First-principles data

## LiCuGa2O4 (space group P-6m2)
mBEEF results
effective mass of electrons: 0.39 m_0

## CsRb3Ca4As2Sb2 (space group I4mm)
r2SCAN+SOC results
effective mass of electrons: 0.26 m_0

## Sr3PBr3 (space group Pm-3m)
r2SCAN results
effective mass of electrons: 0.41 m_0

## Rb2NaIrO6 (space group Fm-3m)
MS0 results
effective mass of electrons: 1.14 m_0

## PbBiF5 (space group C2/c)
PBEsol results
effective mass of electrons: 0.55 m_0

## Cs2HgGeS4 (space group C2)
PBEsol results
effective mass of electrons: 0.44 m_0

## NbIrPb (space group F-43m)
HSE06 results
effective mass of electrons: 0.27 m_0

## Ga5P3As2 (space group Imm2)
PBEsol results
effective mass of electrons: 0.08 m_0

## CsRb2Cl3 (space group P-3m1)
LDA results
effective mass of electrons: 0.39 m_0

## In2Al3P3As2 (space group R3m)
r2SCAN results
effective mass of electrons: 0.36 m_0

## Rb2LiIrI2Br4 (space group C2/m)
PBEsol results
remark: doubtful
effective mass of electrons: 1.05 m_0

## Ga3B2P5 (space group R3m)
r2SCAN results
effective mass of electrons: 0.41 m_0

## AgCuAsO4 (space group I-4)
HISS results
remark: doubtful: it relaxed to a cell whose proportions differ from the given one's by over 8%
effective mass of electrons: 5.46 m_0

## GaAlB2P4 (space group Pm)
GAM results
remark: doubtful
effective mass of electrons: 0.36 m_0

## ScGaAl2N4 (space group P2/m)
mBJ results
effective mass of electrons: 0.61 m_0

## HgMg3TeSe3 (space group R3m)
MS0 results
effective mass of electrons: 0.17 m_0

## CuInSiTe4 (space group I-4)
r2SCAN results
remark: doubtful
effective mass of electrons: 0.26 m_0

## RbY2CsS4 (space group P-6m2)
WC results
effective mass of electrons: 0.54 m_0

## Ag2YGaSe4 (space group I-4)
PBEsol results
effective mass of electrons: 0.20 m_0

## AcCuSeO6 (space group P312)
r2SCAN results
effective mass of electrons: 1.47 m_0

## BaZrPb2O6 (space group P4mm)
mBJ results
effective mass of electrons: 0.24 m_0

## Li3YSc2S3Te3 (space group P31m)
r2SCAN results
remark: doubtful
effective mass of electrons: 1.55 m_0

## Ag2AuTlTiO4 (space group P-42m)
mBEEF results
effective mass of electrons: 0.71 m_0

## Fr4Na4Te3Se (space group I4mm)
TASK results
effective mass of electrons: 0.27 m_0

## LaYCu2O4 (space group P-6m2), 2 + 2 superlattice
r2SCAN results
effective mass of electrons: 1.03 m_0

## Al4AsSb3 (space group Pmm2)
rMS-RPBEl results
effective mass of electrons: 0.19 m_0

## Cs3Ag3As2 (space group R-3m)
r2SCAN results
effective mass of electrons: 0.42 m_0

## SrCd5O6 (space group C2/m)
r2SCAN+rVV10 results
effective mass of electrons: 0.21 m_0

## BaSr2Bi2 (space group P-3m1)
mTASK results
effective mass of electrons: 0.41 m_0

## SrCa2N2 (space group P-3m1)
AM05 results
effective mass of electrons: 0.26 m_0

## Sr3Ca3SiS8 (space group R-3m)
r2SCAN results
effective mass of electrons: 0.40 m_0

## ScGaO3 (space group R-3c)
HISS results
effective mass of electrons: 1.37 m_0